DFT results

DFT (PBE) predicts that Zr2Sn2GeC3 [Cmm2] has an average volume per atom of 19.4 A^3/atom.
DFT (PBE) gives orthorhombic hafnium zirconium titanium oxide (HfZrTi₂O₈) [C222] an average volume per atom of 13.1 A^3/atom.